DFT results

Boltzmann equation in r2SCAN gives Cu2CdSiTe2S2 (C2) a coherence fraction κ_C/(κ_P + κ_C) at 300 K from r2SCAN BTE calculations of 1.93 %, a κ_L anisotropy (max/min) at 300 K from the r²SCAN phonon BTE of 1.12, a lattice thermal conductivity along the least conductive direction at 300 K (BTE, r2SCAN) of 3.46 W/m-K, an average phonon broadening relative to mode frequency at 300 K from the BTE with the r2SCAN functional of 2.71 % and a lattice thermal conductivity (κ_xx + κ_yy + κ_zz)/3 at 300 K in r2SCAN of 3.73 W/m-K.
Boltzmann equation in r2SCAN gives ordered Hf₀.₅Zr₀.₅O₂ (P4̄m2) a coherence fraction κ_C/(κ_P + κ_C) at 300 K from r2SCAN BTE calculations of 16.00 %, a κ_L anisotropy (max/min) at 300 K from the r²SCAN phonon BTE of 1.31, a r2SCAN phonon thermal conductivity κ_ph in the direction of poorest heat conduction at 300 K of 2.99 W/m-K, an average phonon broadening relative to mode frequency at 300 K from the BTE with the r2SCAN functional of 7.00 % and a BTE-calculated mean phonon thermal conductivity κ_ph at 300 K using the r²SCAN functional of 3.61 W/m-K.
Boltzmann equation in r2SCAN predicts that CuIn₂AsTe₂ (I4̄m2) has a coherence fraction κ_C/(κ_P + κ_C) at 300 K from r2SCAN BTE calculations of 0.78 % and an average phonon broadening relative to mode frequency at 300 K from the BTE with the r2SCAN functional of 1.26 %.
Experiment gives Al0.5Ga0.5As (alloy, F-43m) a thermal conductivity of 11 W/(m K) (alloy). Boltzmann equation in r2SCAN predicts that CuPt-ordered GaAlAs2 (R3m) has a coherence fraction κ_C/(κ_P + κ_C) at 300 K from r2SCAN BTE calculations of 0.17 %, a κ_L anisotropy (max/min) at 300 K from the r²SCAN phonon BTE of 1.18, a lattice thermal conductivity along the least conductive direction at 300 K (BTE, r2SCAN) of 39.27 W/m-K, a mean phonon Γ/ω (r2SCAN, 300 K) of 0.3 % and a BTE-calculated mean phonon thermal conductivity κ_ph at 300 K using the r²SCAN functional of 43.90 W/m-K.
Boltzmann equation in r2SCAN+rVV10 gives Sc2GeSe (R-3m) a coherence fraction κ_C/(κ_P + κ_C) at 300 K from r2SCAN BTE calculations of 1.00 % and an average phonon broadening relative to mode frequency at 300 K from the BTE with the r2SCAN functional of 0.60 %.
Boltzmann equation in r2SCAN+rVV10 gives MnAs₂Se₄ (C2/m) a coherence fraction κ_C/(κ_P + κ_C) at 300 K from r2SCAN BTE calculations of 15.00 % and an average phonon broadening relative to mode frequency at 300 K from the BTE with the r2SCAN functional of 4.00 %.
Boltzmann equation in r2SCAN gives CaP (P6̄2m) a coherence fraction κ_C/(κ_P + κ_C) at 300 K from r2SCAN BTE calculations of 4.36 %, a κ_L anisotropy (max/min) at 300 K from the r²SCAN phonon BTE of 1.07, a lattice thermal conductivity along the least conductive direction at 300 K (BTE, r2SCAN) of 8.36 W/m-K, an average phonon broadening relative to mode frequency at 300 K from the BTE with the r2SCAN functional of 1.14 % and a lattice thermal conductivity (κ_xx + κ_yy + κ_zz)/3 at 300 K in r2SCAN of 8.56 W/m-K.
Boltzmann equation in r2SCAN predicts that CdRh₂O₄ (Fd3̄m) has a coherence fraction κ_C/(κ_P + κ_C) at 300 K from r2SCAN BTE calculations of 2.00 %, a κ_L anisotropy (max/min) at 300 K from the r²SCAN phonon BTE of 1.00, a lattice thermal conductivity along the least conductive direction at 300 K (BTE, r2SCAN) of 25.14 W/m-K, an average phonon broadening relative to mode frequency at 300 K from the BTE with the r2SCAN functional of 0.50 % and a lattice thermal conductivity (κ_xx + κ_yy + κ_zz)/3 at 300 K in r2SCAN of 25.1 W/m-K.
Boltzmann equation in r2SCAN gives ordered CuTe₀.₅Se₁.₅ (Cc) a coherence fraction κ_C/(κ_P + κ_C) at 300 K from r2SCAN BTE calculations of 18.56 %, a κ_L anisotropy (max/min) at 300 K from the r²SCAN phonon BTE of 1.37, a lattice thermal conductivity along the least conductive direction at 300 K (BTE, r2SCAN) of 0.82 W/m-K, an average phonon broadening relative to mode frequency at 300 K from the BTE with the r2SCAN functional of 7.95 % and a lattice thermal conductivity (κ_xx + κ_yy + κ_zz)/3 at 300 K in r2SCAN of 0.921 W/m-K.
Boltzmann equation in r2SCAN predicts that BaSeF (C2/m) has a coherence fraction κ_C/(κ_P + κ_C) at 300 K from r2SCAN BTE calculations of 5.35 %, a κ_L anisotropy (max/min) at 300 K from the r²SCAN phonon BTE of 1.62, a lattice thermal conductivity along the least conductive direction at 300 K (BTE, r2SCAN) of 1.60 W/m-K, an average phonon broadening relative to mode frequency at 300 K from the BTE with the r2SCAN functional of 2.67 % and a lattice thermal conductivity (κ_xx + κ_yy + κ_zz)/3 at 300 K in r2SCAN of 2.19 W/m-K.
Boltzmann equation in r2SCAN+rVV10 gives PrRhBr (P3̄m1) a coherence fraction κ_C/(κ_P + κ_C) at 300 K from r2SCAN BTE calculations of 1.72 % and an average phonon broadening relative to mode frequency at 300 K from the BTE with the r2SCAN functional of 1.38 %.
Boltzmann equation in r2SCAN+rVV10 predicts that In₃AsSe₃ (Cm) has a coherence fraction κ_C/(κ_P + κ_C) at 300 K from r2SCAN BTE calculations of 2.76 %, a κ_L anisotropy (max/min) at 300 K from the r²SCAN phonon BTE of 2.33, a lattice thermal conductivity along the least conductive direction at 300 K (BTE, r2SCAN) of 1.56 W/m-K, an average phonon broadening relative to mode frequency at 300 K from the BTE with the r2SCAN functional of 1.75 %, a BTE-calculated mean phonon thermal conductivity κ_ph at 300 K using the r²SCAN functional of 2.46 W/m-K and an average lattice thermal conductivity at 300 K for a grain size of 50 nm (r2SCAN+rVV10) of 1.5 W/m-K.
Boltzmann equation in r2SCAN predicts that Hg3BeTe4 (P-43m) has a coherence fraction κ_C/(κ_P + κ_C) at 300 K from r2SCAN BTE calculations of 11.02 %, a κ_L anisotropy (max/min) at 300 K from the r²SCAN phonon BTE of 1.00, a lattice thermal conductivity along the least conductive direction at 300 K (BTE, r2SCAN) of 0.95 W/m-K, an average phonon broadening relative to mode frequency at 300 K from the BTE with the r2SCAN functional of 6.00 % and a lattice thermal conductivity (κ_xx + κ_yy + κ_zz)/3 at 300 K in r2SCAN of 0.954 W/m-K.
Boltzmann equation in r2SCAN predicts that Ho3ScO6 (R-3) has a coherence fraction κ_C/(κ_P + κ_C) at 300 K from r2SCAN BTE calculations of 2.98 %, a κ_L anisotropy (max/min) at 300 K from the r²SCAN phonon BTE of 1.14, a lattice thermal conductivity along the least conductive direction at 300 K (BTE, r2SCAN) of 11.37 W/m-K, an average phonon broadening relative to mode frequency at 300 K from the BTE with the r2SCAN functional of 1.45 %, a BTE-calculated mean phonon thermal conductivity κ_ph at 300 K using the r²SCAN functional of 12.42 W/m-K and a r2SCAN orientationally averaged lattice thermal conductivity κ_lat for 20 nm grains at 300 K of 2.92 W/m-K.
Boltzmann equation in r2SCAN+rVV10 gives ordered HgGe₀.₅Si₀.₅P₂ (I4̄) a coherence fraction κ_C/(κ_P + κ_C) at 300 K from r2SCAN BTE calculations of 2.14 %, a κ_L anisotropy (max/min) at 300 K from the r²SCAN phonon BTE of 1.19, a lattice thermal conductivity along the least conductive direction at 300 K (BTE, r2SCAN) of 2.39 W/m-K, an average phonon broadening relative to mode frequency at 300 K from the BTE with the r2SCAN functional of 1.19 %, a BTE-calculated mean phonon thermal conductivity κ_ph at 300 K using the r²SCAN functional of 2.69 W/m-K and an average lattice thermal conductivity at 300 K for a grain size of 20 nm (r2SCAN+rVV10) of 0.926 W/m-K.
Boltzmann equation in r2SCAN+rVV10 predicts that imiterite Ag₂HgS₂ has a coherence fraction κ_C/(κ_P + κ_C) at 300 K from r2SCAN BTE calculations of 29.92 %, a κ_L anisotropy (max/min) at 300 K from the r²SCAN phonon BTE of 1.26, a lattice thermal conductivity along the least conductive direction at 300 K (BTE, r2SCAN) of 0.43 W/m-K, an average phonon broadening relative to mode frequency at 300 K from the BTE with the r2SCAN functional of 7.89 % and a BTE-calculated mean phonon thermal conductivity κ_ph at 300 K using the r²SCAN functional of 0.50 W/m-K.